| compound | space group | functional | result |
|---|---|---|---|
| SmMnSi (samarium manganese silicide) | P4/nmm, #129 | r2SCAN+rVV10 | plasma frequency along a 2.42 eV; plasma frequency along b 2.42 eV; plasma frequency along c 1.65 eV; highest plasma frequency of any direction 2.42 eV; excess of the majority spin's squared plasma frequency over the minority's -0.1 eV² |
| intermetallic La5CuBi3 | P6_3/mcm, #193 | r2SCAN, from the optical spectrum | plasma energy of the free electrons 2.30 eV |
| Sr3CdO4 (strontium cadmium oxide) | Cmmm, #65 | r²SCAN | net magnetic moment 0.00 μB/atom |
| Mo2CoB2 | Immm | r²SCAN | spin polarisation of the current, negative for the minority spin 0.00 %; lowest plasma frequency of any direction 3.67 eV; highest plasma frequency of any direction 4.69 eV; resistivity times mean free path 10.8 10⁻¹⁶ Ω m²; resistivity times mean free path, along the best axis 9.0 10⁻¹⁶ Ω m²; resistivity times mean free path, along the worst axis 13.8 10⁻¹⁶ Ω m² |
| LiSnP (lithium tin phosphide) | P6_3mc, #186 | r2SCAN+rVV10 | bulk modulus 32 GPa |
| ZnAl10O16 (zinc aluminum oxide) | R3m, #160 | BSE on r2SCAN | linear dichroism of the O K edge 0.98 Mb; depth of the O K edge's first peak under the conduction band by the Bethe-Salpeter equation -0.3 eV |
| SbTeSe4 | P2/m, #10 | r2SCAN+rVV10 | density 5.79 g/cm³; energy above competing phases 39 meV/atom; cohesive energy 2.77 eV/atom; states at Fermi level 0.38 per eV per atom |
| grattarolaite (Fe3O3(PO4)) | R3m, #160 | r2SCAN+U with the gap of HSE06, with independent particles | film's extinction coefficient k at 248 nm 0.96; film's refractive index n at 248 nm 2.31 |